a layer of atomic N on the Si/Ti-terminated TiSi(210) surface, axes b < c < a, 10.3 N atoms/nm² by r2SCAN+rVV10 on rescaled rev-vdW-DF2 geometries (remark: the same calculation in rev-vdW-DF2 missed its lab check on pure metals; the layer reconstructs the surface, and other reconstructions may be lower; metastable, as a structure with one of the layer's atoms under the surface lies lower) -> per-N average adsorption energy relative to gaseous NH3 minus 3/2 gaseous H2, negative if exothermic -0.16 eV